FeAl5 (I4/mcm), neutral Fe vacancy, 24-atom cell by WC -> D(E) averaged from about 0.4 eV below to about 0.4 eV above E_F 0.503 states/eV per atom
TiMo6(100) (Fmmm, no. 69), 6.3 Å thick film by EAM (force field) -> surface formation energy 2.34 J/m^2
Ti4NiBi2 (I4/mcm), (101) surface, 10.8 Å film by DFT (r2SCAN) -> surface formation energy 1.39 J/m^2
SnGeSSe (Pm, no. 6) by SCAN0 -> computed width of the largest electronic gap close to E_F 1.402 eV, computed occupied-unoccupied gap 1.402 eV
CuNb2O6, (100) film, about 11 Å thick (on the ordered crystal's own axes) by HISS (remark: not the ground state) -> net magnetic moment μ 0.11 μ_B/atom
Ti2AlC MAX phase (P63/mmc), Ca substituting for Ti, 1 in 16 by vdW-DF3-opt2 -> D(E) averaged from about 0.4 eV below to about 0.4 eV above E_F 0.488 states/eV per atom
RuGeSi (P4/nmm), (001) surface, 10.7 Å film by WC (remark: doubtful) -> D(E) averaged from about 0.2 eV below to about 0.2 eV above E_F 0.324 states/eV per atom
Ir2Ni(001) (Pnma, no. 62), 3.9 Å thick film by DFT (PBEsol) -> surface formation energy 2.78 J/m^2
Cd2HgZn2S5 (Cm) by DFT (PBEsol) -> volume 22.5 Å³/atom
Ba5Bi2O2 (P4/mmm, no. 123), As atom occupying a Bi lattice site (12-fold site), sublattice concentration 1/8 by DD-r²SCANH -> computed width of the largest electronic gap close to E_F 1.061 eV, computed occupied-unoccupied gap 1.061 eV
Pt8Te (I4/mmm, no. 139) by DFT (r2SCAN) -> a-axis lattice constant 8.508 angstrom, cell length c 3.974 angstrom
Zn2InAl2 (I4/mmm), (100) surface, 7.9 Å film by hybrid DFT (HSE06) (remark: doubtful) -> D(E) averaged from about 0.2 eV below to about 0.2 eV above E_F 0.271 states/eV per atom
SbTe (P-3m1, no. 164), Pd atom occupying a Sb lattice site (site 2 of 3), sublattice concentration 1/24 by SevenNet-l3i5+D3(BJ) (machine-learned potential) -> substitutional energy -0.35 eV
CaMgCu2P2 (P-3m1), (11-20) surface, 3.9 Å film by r²SCAN+D4 -> electron affinity χ 3.47 eV
Mg2MnAu9 (P4/mmm) by BEEF-vdW -> D(E) averaged from about 0.4 eV below to about 0.4 eV above E_F 0.341 states/eV per atom, spin polarization near the Fermi level -21.48 %, maximum local spin moment 4.090 μ_B
dittmarite-type KH2NiPO5(100), 8.3 Å thick film by hybrid DFT (HSE06) -> surface formation energy 0.49 J/m^2
U2RuC2 (I4/mmm) by DFT (r2SCAN) -> D(E) averaged from about 0.4 eV below to about 0.4 eV above E_F 0.932 states/eV per atom, spin polarization near the Fermi level 61.79 %, maximum local spin moment 0.889 μ_B
Zr3SnTe8 (P63mc, no. 186), neutral Sn on the Te site (site 4 of 4), 24-atom cell, chemical potentials of the pure elements by MS-B86bl (remark: doubtful: it includes the strain energy of another functional's geometry) -> defect formation enthalpy ΔH_f 0.83 eV
Pt2PdGe4 (R-3m, no. 166) by hybrid DFT (HSE06) -> computed energy gap 0.00 eV
PdZn3 (I4/mmm, no. 139), neutral Pd vacancy, zinc-rich, 36 atoms/cell by hybrid DFT (HSE06) (remark: doubtful: it includes the strain energy of another functional's geometry) -> defect formation enthalpy ΔH_f 0.60 eV
AsSb5 (Cm, no. 8) by r²SCAN-L -> D(E) averaged from about 0.4 eV below to about 0.4 eV above E_F 0.129 states/eV per atom
CaLa2Ni4Ga2 (C2/m) by DFT (PBEsol) -> average nearest-neighbor distance around La (CN = 11) 3.111 angstrom
ZrSnS2Se2 (C2/m, no. 12) by r²SCAN+D3(BJ) -> enthalpy of formation -1.07 eV/atom
Sn2Ge5C (Pm), neutral Ge vacancy (site 4 of 5), 32-atom cell, from the pure elements by vdW-DF2 (remark: doubtful: it includes the strain energy of another functional's geometry) -> defect formation enthalpy ΔH_f -1.31 eV
CrIr5, (10-10) slab, ~12 Å thick ({11-20} of the parent hexagonal lattice), outermost Ir replaced by Rh by DFT (PBEsol) -> D(E) averaged from about 0.2 eV below to about 0.2 eV above E_F 1.191 states/eV per atom
GaAl7P7As (Cm, no. 8), neutral Li at an interstitial site, 32-atom supercell by DFT (PBEsol) -> computed width of the largest electronic gap close to E_F 1.314 eV, computed occupied-unoccupied gap 0.000 eV
Ca2Pt2In(010) (C2/c, no. 15), 5.6 Å thick film by DFT (PBEsol) -> work function 3.37 eV
MgCoCuO4 (Imma, no. 74), neutral O vacancy (3-fold site), 28-atom cell, chemical potentials of the pure elements by hybrid DFT (HSE06) (remark: doubtful: it includes the strain energy of another functional's geometry) -> defect formation enthalpy ΔH_f 2.32 eV
TiCoSn(010) (Pnma, no. 62), 8.1 Å thick film by optPBE-vdW -> D(E) averaged from about 0.2 eV below to about 0.2 eV above E_F 1.089 states/eV per atom
Sc6PdSi2 (P-62m, no. 189) by TM -> D(E) averaged from about 0.2 eV below to about 0.2 eV above E_F 1.536 states/eV per atom
WMo3Se8 (Imm2, no. 44), neutral Mo self-interstitial, 24-atom supercell by hybrid DFT (HSE06) -> computed width of the largest electronic gap close to E_F 0.488 eV, computed occupied-unoccupied gap 0.000 eV
CsMoO3(001) (P21/m, no. 11), 14.2 Å thick film by BLYP -> net magnetic moment μ 0.20 μ_B/atom